Computed values

Ir7Ga [Fm-3m] by DFT (r2SCAN) => longitudinal wave velocity of the polycrystalline aggregate 5.382 km/s, transverse elastic wave velocity in the polycrystal 3.051 km/s, θ_D from the mean sound velocity 417.4 K
LuOH [F-43m] by MACE-MPA-0 (machine-learned potential) => longitudinal wave velocity of the polycrystalline aggregate 5.131 km/s, transverse elastic wave velocity in the polycrystal 2.973 km/s, θ_D from the mean sound velocity 437.2 K
Co2FeNi3 [P4/mmm] by DFT-PBEsol => longitudinal wave velocity of the polycrystalline aggregate 6.411 km/s, transverse elastic wave velocity in the polycrystal 3.506 km/s, θ_D from the mean sound velocity 531.2 K
CaB6 [Pm-3m] by DFT-PBEsol => longitudinal wave velocity of the polycrystalline aggregate 10.36 km/s, transverse elastic wave velocity in the polycrystal 5.832 km/s, θ_D from the mean sound velocity 894.8 K; vs observed: Debye temperature 1085 K
ScAgLiAl [F-43m] by MACE-MPA-0 (machine-learned potential) => longitudinal wave velocity of the polycrystalline aggregate 5.187 km/s, transverse elastic wave velocity in the polycrystal 2.920 km/s, θ_D from the mean sound velocity 374.8 K
fcc Co by MEAM (force field) => longitudinal wave velocity of the polycrystalline aggregate 5.942 km/s, transverse elastic wave velocity in the polycrystal 3.159 km/s, θ_D from the mean sound velocity 471.8 K; vs observed: Debye temperature 410 K (cubic); Co (P63/mmc): transverse speed of sound 3000 m/s; Co (hcp, P63/mmc): longitudinal speed of sound 5730 m/s (293 K)
TiAlCo2 [P4/mmm] by DFT (r2SCAN) => longitudinal wave velocity of the polycrystalline aggregate 7.054 km/s, transverse elastic wave velocity in the polycrystal 4.102 km/s, θ_D from the mean sound velocity 587.6 K
Ti2W3O12 [Pbcn] by DFT-PBEsol => longitudinal wave velocity of the polycrystalline aggregate 4.695 km/s, transverse elastic wave velocity in the polycrystal 2.529 km/s, θ_D from the mean sound velocity 325.3 K
ZrPt7 [Fm-3m] by PET-OMAD-S (machine-learned potential) => longitudinal wave velocity of the polycrystalline aggregate 4.199 km/s, transverse elastic wave velocity in the polycrystal 1.994 km/s, θ_D from the mean sound velocity 268.2 K
CoNi2Hg [P4/mmm], same cell size and shape as CoNi2Zn by DFT-PBEsol => longitudinal wave velocity of the polycrystalline aggregate 6.028 km/s, transverse elastic wave velocity in the polycrystal 2.797 km/s, θ_D from the mean sound velocity 422.5 K
Fe4PtPd [F-43m] by DFT-PBEsol => longitudinal wave velocity of the polycrystalline aggregate 5.403 km/s, transverse elastic wave velocity in the polycrystal 2.899 km/s, θ_D from the mean sound velocity 417.9 K
Pb7SnSe8 [Fm-3m], same cell size and shape as Pb7SnS8 by DFT (r2SCAN) => longitudinal wave velocity of the polycrystalline aggregate 3.800 km/s, transverse elastic wave velocity in the polycrystal 2.013 km/s, θ_D from the mean sound velocity 224.9 K
RuRhP [F-43m] by PET-OMat-S (machine-learned potential) => longitudinal wave velocity of the polycrystalline aggregate 6.081 km/s, transverse elastic wave velocity in the polycrystal 2.833 km/s, θ_D from the mean sound velocity 391.8 K
RhCo7 [Fm-3m] by PET-OMat-S (machine-learned potential) => longitudinal wave velocity of the polycrystalline aggregate 5.499 km/s, transverse elastic wave velocity in the polycrystal 3.084 km/s, θ_D from the mean sound velocity 453.8 K
vacancy-ordered double perovskite Cs2TeCl6 [Fm-3m] by DFT (r2SCAN) (remark: doubtful: two programs disagree under PBEsol) => longitudinal wave velocity of the polycrystalline aggregate 2.501 km/s
Sr2ZrPdO6 [Fm-3m] by MACE-MPA-0 (machine-learned potential) => longitudinal wave velocity of the polycrystalline aggregate 6.262 km/s, transverse elastic wave velocity in the polycrystal 3.370 km/s, θ_D from the mean sound velocity 469.8 K